First-principles data

| formula | symmetry | case | method | remark | computed widest gap near the Fermi level [eV] |
|---|---|---|---|---|---|
| SrCl4 | P-1 | point defect Te_Cl (site 3 of 4), 1 of 24 replaced | PBEsol0 | doubtful | 2.233 |